Simulation summary

| Formula | Symmetry | Case | experiment | Theory | Result |
|---|---|---|---|---|---|
| CsZr12Sb8N8 | R-3m | - | - | r2SCAN | crystallographic density Dx 6.11 g/cm^3; energy above the lowest-energy combination of other phases 115 meV per atom; energy of cohesion 5.66 eV/atom; DOS at EF 0.28 per eV per atom |
| Zr3FeN | Cmcm | - | - | r2SCAN | crystallographic density Dx 6.96 g/cm^3; energy above the lowest-energy combination of other phases 48 meV per atom; energy of cohesion 6.14 eV/atom; DOS at EF 0.69 per eV per atom |
| Mn2Co8Ru10B | R-3m | - | - | r2SCAN | crystallographic density Dx 10.15 g/cm^3; energy above the lowest-energy combination of other phases 229 meV per atom; energy of cohesion 5.25 eV/atom; DOS at EF 0.85 per eV per atom |
| RuInGa2 | P42/mnm | - | - | r2SCAN+rVV10 | crystallographic density Dx 7.89 g/cm^3; energy above the lowest-energy combination of other phases 61 meV per atom; energy of cohesion 4.13 eV/atom; DOS at EF 0.06 per eV per atom |
| Rb4Nb9O16 | Cm | - | - | r2SCAN | crystallographic density Dx 5.78 g/cm^3; energy above the lowest-energy combination of other phases 45 meV per atom; energy of cohesion 6.13 eV/atom; DOS at EF 0.14 per eV per atom |
| TaB | Pnma | - | TaB (orthorhombic, Cmcm): density = 14.19 g/cm³ (theoretical density from lattice) | r2SCAN | crystallographic density Dx 14.16 g/cm^3; energy above the lowest-energy combination of other phases -65 meV per atom; energy of cohesion 7.95 eV/atom; DOS at EF 0.18 per eV per atom |
| magnesium molybdate | P-1 | - | - | r2SCAN | crystallographic density Dx 3.90 g/cm^3; energy above the lowest-energy combination of other phases 10 meV per atom; energy of cohesion 5.60 eV/atom |
| Ba3ZnV4(PO4)8 | P1 | - | - | r2SCAN+U | crystallographic density Dx 3.69 g/cm^3; energy above the lowest-energy combination of other phases 27 meV per atom |
| BeSiAsP | Cc | - | - | r2SCAN | crystallographic density Dx 3.34 g/cm^3; energy above the lowest-energy combination of other phases 4 meV per atom; energy of cohesion 4.05 eV/atom |
| PdBi2 | Pa-3 | no spin | PdBi2 (froodite, C2/m): density = 11.5 g/cm³ (synthetic, measured) | r2SCAN | crystallographic density Dx 11.20 g/cm^3; energy of cohesion 3.06 eV/atom; DOS at EF 0.369 per eV per atom |
| CaPdTe | F-43m | - | - | r2SCAN+rVV10 | crystallographic density Dx 6.31 g/cm^3; energy above the lowest-energy combination of other phases 96 meV per atom; energy of cohesion 4.24 eV/atom |
| LaYMgTeSe3 | Pnma | - | - | r2SCAN | crystallographic density Dx 4.85 g/cm^3; energy above the lowest-energy combination of other phases 48 meV per atom; energy of cohesion 4.69 eV/atom |
| Ag2MgSiTe4 | I-4 | - | - | r2SCAN+rVV10 | crystallographic density Dx 5.26 g/cm^3; energy above the lowest-energy combination of other phases 18 meV per atom; energy of cohesion 3.18 eV/atom |
| lutetium monoselenide | R3m | - | - | r2SCAN | crystallographic density Dx 9.37 g/cm^3; energy above the lowest-energy combination of other phases 25 meV per atom; energy of cohesion 5.20 eV/atom; DOS at EF 0.22 per eV per atom |
| Cu2ReCl6 | P321 | - | - | r2SCAN+rVV10 | crystallographic density Dx 4.50 g/cm^3; energy above the lowest-energy combination of other phases 29 meV per atom; energy of cohesion 3.48 eV/atom |
| scandium tantalate | Cmmm | - | - | r2SCAN | crystallographic density Dx 6.76 g/cm^3; energy above the lowest-energy combination of other phases 52 meV per atom; energy of cohesion 7.32 eV/atom |
| alpha-sodium molybdate | - | - | density = 3.6 g/cm³ (cubic, H1_1 type) | r2SCAN+U+rVV10 | crystallographic density Dx 3.73 g/cm^3; energy above the lowest-energy combination of other phases -97 meV per atom |
| AlNbCl8 | Immm | - | - | r2SCAN+rVV10 | crystallographic density Dx 2.50 g/cm^3; energy above the lowest-energy combination of other phases 35 meV per atom; energy of cohesion 3.76 eV/atom |
| HfNb3Se2 | Cm | - | - | r2SCAN | crystallographic density Dx 8.43 g/cm^3; energy above the lowest-energy combination of other phases 39 meV per atom; energy of cohesion 5.86 eV/atom; DOS at EF 0.34 per eV per atom |
| Ta49Si15 | P1 | - | - | r2SCAN | crystallographic density Dx 14.25 g/cm^3; energy above the lowest-energy combination of other phases 39 meV per atom; energy of cohesion 7.60 eV/atom; DOS at EF 0.57 per eV per atom |
| AcIrSe3 | Pnma | - | - | r2SCAN | crystallographic density Dx 9.22 g/cm^3; energy above the lowest-energy combination of other phases 32 meV per atom; energy of cohesion 4.99 eV/atom |
| Ni2PtN | Cmcm | - | - | PBEsol | crystallographic density Dx 12.57 g/cm^3; energy above the lowest-energy combination of other phases 268 meV per atom; DOS at EF 1.04 per eV per atom |
| TaNi | R-3m | - | - | r2SCAN | crystallographic density Dx 14.26 g/cm^3; energy above the lowest-energy combination of other phases 28 meV per atom; energy of cohesion 6.56 eV/atom; DOS at EF 0.80 per eV per atom |
| K2LaSb3O10 | I41/amd | - | - | r2SCAN | crystallographic density Dx 5.59 g/cm^3; energy above the lowest-energy combination of other phases 35 meV per atom; energy of cohesion 4.65 eV/atom |